Simulation summary

(100) Y$_3$Ir surface [Pnma, No. 62], 10.7 Å thick film | r²SCAN | work function: 3.09 eV
MgCu2O4 [Imma], neutral O vacancy (next to 3 Cu and 1 Mg), 28-atom cell, from the pure elements | r²SCAN (remark: doubtful) | defect formation energy: 0.25 eV